Computed values

Calculations on Cu1 Rb1 S4 Y2 in No. 63 with r²SCANh yield a calculated E_g (direct) of 1.940 eV.
With PET-OMAD-S (machine-learned potential), we obtain for Ba1 S3 Sn1 in No. 194 a lowest zone-centre optic mode frequency (negative when imaginary) of -38.56 cm^-1.
With DFT-PBEsol, we obtain for a 2D slab of Ge1 O1 an E_vac − E_VBM of 5.60 eV.
Calculations on ordered CdS0.5Se0.5 in No. 156 (biaxially strained by +2.4% in the (10-10) plane, cell otherwise fixed) with DFT-PBE yield an average electron effective mass of 0.07 m0.